formula, system, functional, remark, P 2p3/2 BE shift from P with 3 bonded H neighbors in PH3 vapor (WF of the adsorbate-free surface added) [eV]
bare Cu(100), "P atom (bonded to 3 H, and to Cu of the surface) of intact adsorbed PH3, coverage 0.99 per nm²", RPBE ΔSCF on r2SCAN+rVV10 geometries, not checked against measurements, -1.61